First-principles data

| crystal | symmetry | system | theory | remark | result |
|---|---|---|---|---|---|
| cubic BAs | #216 | Nb_B | r2SCAN with HSE06 band edges | a charge may not be stable | q_max (stable charge states) 2 e; minimum stable charge state -2 e |
| amorphous ternary oxide containing gallium and zinc in a mole ratio of 1 to 1 | - | Ga atom (bonded to 4 O; 2.59 Å from the defect) at interstitial H (charge +1; as a hydroxyl; nearest metals Ga at 2.4 Å, Ga at 2.5 Å, Ga at 2.6 Å, Zn at 2.9 Å and Zn at 3.1 Å) | LAK on r2SCAN geometries | such values missed their lab check; a learned potential made the glass; includes a lasting rearrangement of the glass | nuclear quadrupole coupling constant C_Q of ⁷¹Ga -15.0 MHz |
| amorphous ternary oxide containing indium and zinc in a mole ratio of 1 to 5 | - | Zn atom (bonded to 4 O; 2.82 Å from the defect) at interstitial H (charge +1; as a hydroxyl; nearest metals Zn at 2.4 Å, Zn at 2.4 Å, Zn at 2.5 Å, Zn at 2.8 Å and Zn at 2.8 Å) | LAK on r2SCAN geometries | such values missed their lab check; a learned potential made the glass | ⁶⁷Zn quadrupole coupling constant (C_Q) -16.7 MHz |
| amorphous In-Ga-Zn oxide (In:Ga:Zn = 2:1:3) | - | O atom (bonded to 3 In and 1 Ga; 3.67 Å from the defect) at interstitial H (charge +1; as a hydroxyl; nearest metals In at 2.5 Å, In at 2.6 Å, Ga at 2.6 Å, Zn at 2.7 Å and In at 2.7 Å) | r²SCAN | such values missed their lab check; a learned potential made the glass | ¹⁷O quadrupolar coupling constant C_Q 3.49 MHz; asymmetry ηQ of the quadrupole coupling tensor 0.85 |
| clean (-111)-oriented monoclinic ZrO₂ surface | - | surface Zr atom (bonded to 5 O, and to O of the adsorbate; 1.0 Å below the adsorbate-free surface's top heavy atom) beside intact adsorbed acetone, 0.75 nm⁻² coverage | HSE06 ΔSCF on r2SCAN+rVV10 geometries | its lab check passed, but had no case like this; a bond of the surface opens; less sure for a transition metal in a compound | ΔEB(Zr 3d5/2) relative to the substrate line -0.27 eV |
| α-quartz SiO2 | P3221 | C on O's site next to interstitial Cu, in its lowest form at each charge | r²SCAN | the spin is unsure; not checked against measurements | (+1/0) thermodynamic transition level above the valence band edge 2.30 eV; shift per unit pressure of the (+1/0) defect level measured from the valence band edge, ET − EV 50 meV/GPa; d[EC − ε(+1/0)]/dP 43 meV/GPa |
| substitutional W on the Sc site at the Al₃Sc(111)/Ti(0001) coincidence interface | - | replacing one Sc atom 1.3 Å from the interface, one solute per 0.87 nm², 1:4 commensurate surface cells, twist angle 0°, in-plane strains of -1.6% and -1.6% in Ti | r²SCAN | not checked against measurements; an idealized interface, with no sites tried inside the Ti | energy of the segregated solute minus that of the solute on a substitutional site in bulk Al₃Sc -1.19 eV |
| α-Al₂O₃ | #167 | Ir_Al, charge +1, spin 1/2, about C3 symmetry, nucleus: O with 3 Al at 1.88 to 2.07 Å and 1 Ir at 1.99 Å, 1.99 Å from the atom with the most spin, mean of 3 alike | HSE | - | smallest-magnitude principal value of the ¹⁷O hyperfine tensor 2.41 MHz; ¹⁷O A-tensor eigenvalue of intermediate magnitude 3.87 MHz; largest-magnitude principal value of the ¹⁷O hyperfine tensor -14.7 MHz; core-polarization contribution to the ¹⁷O isotropic hyperfine coupling constant 3.45 MHz |
| dissociation of adsorbed BHF into adsorbed BH and F on Ir(100) | - | - | rev-vdW-DF2 | - | length of the breaking B-F bond in the transition state 2.05 angstrom; imaginary frequency of the transition state (magnitude, rigid slab) 247 cm⁻¹; net QTAIM charge on the adsorbate in the transition state -0.19 e; zero-point energy correction to the forward activation energy -0.02 eV |
| LaAlO₃ glass | - | one N2 molecule | PBE0-D3(BJ) on r2SCAN+rVV10 geometries | not checked against measurements; a learned potential made the glass; in some cells a lower path may be missing, or the gas only turns or shifts at the saddle, or one of the path's saddles is unconfirmed, so the barrier may be too low, or what the saddle joins is unconfirmed, or the barrier is only a lower bound for its path, or counted from a lower form of the glass, or the top is approximate, as no saddle converged | median diffusion activation energy ED (5 cells, maximum along the most favourable pathway through the glass, measured from the most stable site) 2.42 eV |
| amorphous ternary oxide containing gallium and zinc in a mole ratio of 5 to 1 | - | O atom (bonded to 3 Ga and 1 Zn; to 2 Ga and 1 Zn without the defect; 2.89 Å from the defect) at interstitial H (charge -1; as a hydroxyl; nearest metals Zn at 2.2 Å, Ga at 2.6 Å, Ga at 2.7 Å, Ga at 2.8 Å and Ga at 2.9 Å) | LAK on r2SCAN geometries | such values missed their lab check; a learned potential made the glass; metals trap two of the electrons; includes a lasting rearrangement of the glass | ¹⁷O quadrupolar coupling constant C_Q -2.78 MHz |
| grain boundary diffusion of H along the Σ5 (310)[001] symmetric tilt grain boundary in fcc Cu | - | - | GGA-PBEsol | the same calculation in r2SCAN missed its lab check | total activation energy for diffusion along [001] 0.22 eV; total activation energy for diffusion along [1-30] 0.21 eV; minimum activation energy over directions, referenced to bulk diffusion -0.20 eV; Qgb − Qv + E_seg (minimum over directions, E_seg < 0 for segregation) -0.41 eV |
| Si substituting for W at the (103)[010] symmetric tilt grain boundary in C11b WSi2 | - | substituting for W 2.0 Å from the boundary plane, one antisite atom per 1.00 nm² | r²SCAN | not checked against measurements | energy of the segregated solute minus that of the solute on a substitutional site in bulk WSi₂ -1.36 eV |
| Mo3Al | Pm-3n | Cr on Al's site, rich limits set by the pure elements or spontaneous vacancies, ignoring other compounds | r²SCAN | not checked against measurements | heat of solution of bulk chromium at the Mo-rich limit 0.93 eV; heat of solution of bulk chromium at the Al-rich limit 1.95 eV |
| Si nitride Si-N bond cleavage by HF₂⁻ (Si(NHSiH₃)(OH)₂-NHSiH₃ cluster, aqueous phase) | - | 3 additional explicit water molecules, 1 M etchant, associative mechanism | r2SCAN-D4/SMD//B3LYP-D4 | this method missed its lab check | ΔG of the first intermediate (adduct) vs. separated reactants at 25 °C 18.6 kJ/mol; ΔG‡ of TS2 (2 H transfers) measured from the separated reactants at 25 °C 36.1 kJ/mol; relative Gibbs energy of the adduct INT2 (25 °C, separated reactants as zero) -2.4 kJ/mol; Int3 adduct free energy vs. free reactants (25 °C) -2.7 kJ/mol |
| TiBr₄(g) + 3 SiH₃CH₃(g) → TiSi(s) + 2 SiBr₂(g) + 3 H₂(g) + 3 CH₄(g) | - | - | r2SCAN+rVV10//rev-vdW-DF2 | this method missed its lab check, putting depositions too far uphill | reaction energy without zero-point or thermal corrections 2.67 eV; free energy change of the reaction at 200 °C, 1 bar of each gas 0.41 eV; free energy change of the reaction at 300 °C, 1 bar of each gas -0.04 eV; free energy change of the reaction at 400 °C, 1 bar of each gas -0.50 eV |